Simulation summary

## cubic Hf(BH4)4 (P-43m)
r2SCAN+rVV10 results
cohesive energy including spin-orbit coupling: 3.48 eV atom⁻¹

## monoclinic Rb2YPuS4 (P2/m)
r2SCAN+rVV10 results
number of electrons in occupied 4p states per Rb atom: 6.0
occupied Rb 4p band center relative to the valence band maximum: -11.57 eV
number of electrons in occupied 4d states per Y atom: 1.7
number of electrons in occupied 6d states per Pu atom: 2.0
number of electrons in occupied 5f states per Pu atom: 5.3
occupied Pu 5f band center relative to the valence band maximum: -0.72 eV

## tetragonal Ni3Rh4Si (I4/mmm)
DFT-r2SCAN results
hyperbolic spectral bandwidth Δ(ħω): 0.00 eV
average interband ε₂ between 800 and 2500 nm: 66

## LaSc2Ga6 (P6/mmm)
DFT-r2SCAN results
bulk modulus K: 79 GPa

## monoclinic C14H12Br2HgN2O4 (C2/c)
r2SCAN+rVV10 results
V/N: 11.4 Å^3/atom

## CaNi6Sn6 (Immm)
DFT-r2SCAN results
V/N: 16.6 Å^3/atom

## orthorhombic Ni4Al (Imma)
DFT-r2SCAN results
NN Ni–Ni separation: 2.27 Å
minimum nickel–aluminum bond distance d_min: 2.44 Å

## Sr2Mn(BO3)2 (C2/m)
r2SCAN+U results
conduction-band effective mass: 0.59 m₀

## cubic Y3Ru4Ge13 (Pm-3n)
DFT-r2SCAN results
bulk modulus K: 120 GPa

## monoclinic Rb2TiI4F2 (C2/m)
r2SCAN+rVV10 shifted to the HSE06 gap results
principal refractive index at 589 nm (30° from a): 1.83
principal refractive index at 589 nm (axis inclined 43° to c): 2.72
index of refraction for b-polarized light (589 nm): 3.42

## orthorhombic Y3Zn2In3 (Cmcm)
DFT-r2SCAN results
V/N: 23.9 Å^3/atom

## hexagonal Am2AtBr3 (P63mc)
r2SCAN+rVV10 results
conduction-band effective mass: 0.53 m₀

## triclinic C15H19ClO3 (P-1)
r2SCAN+rVV10 results
stiffness matrix element C24: 0.1 GPa
stiffness matrix element C25: 0.1 GPa
stiffness matrix element C26: -2.0 GPa
stiffness matrix element C34: 0.9 GPa
stiffness matrix element C35: -0.9 GPa
stiffness matrix element C36: 1.9 GPa

## HfTiSbAs (P63mc)
DFT-r2SCAN results
CIELAB lightness: 74
a*: 0.00
CIE 1976 b* coordinate: -1
C* value in CIELAB color space: 1

## TaNbAl6 (P4/mmm)
DFT-r2SCAN results
ΔEf: -0.43 eV atom⁻¹

## tetragonal Ba2SrGa2O6 (I4/mmm)
DFT-r2SCAN results
density-of-states mass of conduction electrons: 0.43 m₀
300 K effective density of conduction-band states NC: 7e+18 cm⁻³
energy distance from the lowest conduction band to the next: 1.35 eV
hole effective mass mp*: 1.3 m₀
effective hole mass for density of states calculations: 2.3 m₀
effective density of states at the valence band edge at 300 K: 8.5e+19 cm⁻³

## hexagonal CoNiP (P-62m)
DFT-r2SCAN results
resistivity × MFP, worst axis: 36.1 ×10⁻¹⁶ Ω m²

## cubic dicopper oxide (Cu2O) (Fd-3m)
DFT-r2SCAN results
principal component of the electric field gradient at the copper site: -7.17 ×10²¹ V/m²
asymmetry parameter of the electric field gradient at Cu: 0.00
modulus of the copper nuclear quadrupole coupling e²Qq/h: 38.1 MHz
highest ν_NQR(Cu): 19.1 MHz
principal component of the electric field gradient at the oxygen site: 0.00 ×10²¹ V/m²

## monoclinic LiCo(CO3)(PO4) (P21)
r2SCAN+U results
V/N: 11.3 Å^3/atom

## tetragonal CdBeTe2 (I-42d)
r2SCAN+rVV10 results
bulk-to-shear modulus ratio: 2.09
longitudinal wave velocity: 3.85 km s⁻¹
vt: 2.08 km s⁻¹
vm: 2.32 km s⁻¹
Debye temperature (ΘD): 228 K
minimum lattice thermal conductivity: 0.49 W/(m·K)

## hexagonal Ba3NdRu2O9 (P63/m), 99Ru Mössbauer effect
DFT-r2SCAN results
Ru isomer shift δ (vs. Ru metal): -0.06 mm/s
Ru quadrupole coupling constant: -0.76 mm/s
principal component of the electric field gradient at the ruthenium site: -9.85 ×10²¹ V/m²
asymmetry parameter of the electric field gradient at Ru: 0.07

## monoclinic C2H6OS (P21/c)
r2SCAN+rVV10 shifted to the HSE06 gap results
direct optical absorption onset E_onset at 1 μm⁻¹: 6.10 eV
computed excess of the optical onset over the energy gap: 0.42 eV
direct optical absorption onset E_onset at 10 μm⁻¹: 6.31 eV
α_dir(589 nm): 0.00 per μm
ideal solar cell efficiency η (thickness L = 0.5 μm, direct absorption): 0.0 %

## KF (Fm-3m)
DFT-r2SCAN results
shear modulus of elasticity: 18.2 GPa
Young's modulus E: 46.5 GPa
ν: 0.28
ρ_calc: 2.57 g/cc
bulk modulus under hydrostatic loading: 35.4 GPa
Ranganathan–Ostoja-Starzewski anisotropy index: 1.1
experiment: shear modulus 16.4 GPa, Young's modulus 41 GPa, Poisson's ratio 0.28, density 2.505 g/cm³, bulk modulus 29.3 GPa (carobbiite, static compression)

## hexagonal cobalt monosulfide
DFT-r2SCAN results
450 nm reflectance: 47 %
550 nm reflectance: 49 %
633 nm reflectance: 46 %
650 nm reflectance: 45 %

## monoclinic Na2GeO2(OH)2·5H2O (P21)
r2SCAN+rVV10 results
number of electrons in occupied 4s states per Ge atom: 0.6
occupied Ge 4s band center relative to the valence band maximum: -6.81 eV
number of electrons in occupied 4p states per Ge atom: 1.0
occupied Ge 4p band center relative to the valence band maximum: -3.53 eV
number of electrons in occupied 2p states per O atom: 5.0
occupied O 2p band center relative to the valence band maximum: -2.55 eV

## cubic NaHoPd6O8 (Pm-3)
DFT-r2SCAN results
number of electrons in occupied 5d states per Ho atom: 1.3
normalized first moment of the occupied Ho 5d projected density of states about EF: -4.96 eV
number of electrons in occupied 4d states per Pd atom: 8.6
normalized first moment of the occupied Pd 4d projected density of states about EF: -3.11 eV
number of electrons in occupied 2p states per O atom: 4.9
normalized first moment of the occupied O 2p projected density of states about EF: -4.98 eV

## monoclinic Cu2ZrSe3 (P21/m)
r2SCAN+rVV10 shifted to the HSE06 gap results
index of refraction for b-polarized light (589 nm): 2.81
principal refractive index at 589 nm (axis inclined 35° to c): 3.09
principal refractive index at 589 nm (46° from a): 3.75

## NiSnS (Pca21)
DFT-r2SCAN results
real part of the relative permittivity at 633 nm: 12
Im(ε) at 633 nm: 29

## CsCaPuF6 (Imma)
r2SCAN+U results
total magnetic moment per atom: 0.56 μB/atom

## Ti6AlBi (Amm2)
DFT-r2SCAN results
number of electrons in occupied 3d states per Ti atom: 3.0
normalized first moment of the occupied Ti 3d projected density of states about EF: -1.15 eV
number of electrons in occupied 3p states per Al atom: 2.8
normalized first moment of the occupied Al 3p projected density of states about EF: -2.17 eV
number of electrons in occupied 6s states per Bi atom: 1.6
normalized first moment of the occupied Bi 6s projected density of states about EF: -12.21 eV

## orthorhombic Pd4Te (Fdd2)
DFT-r2SCAN results
Drude plasma frequency: 3.43 eV
root-mean-square Fermi velocity: 3.34 ×10⁵ m/s
product of resistivity and mean free path: 15.5 ×10⁻¹⁶ Ω m²
minimum unscreened plasma frequency: 2.92 eV
largest principal plasma frequency: 4.13 eV
best-axis ρλ: 12.3 ×10⁻¹⁶ Ω m²

## VPt9Sn2 (P4/mmm)
DFT-r2SCAN results
magnitude of ms(V) with SOC: 1.46 Bohr magnetons
total spin magnetic moment with spin-orbit coupling: 1.25 μB per formula unit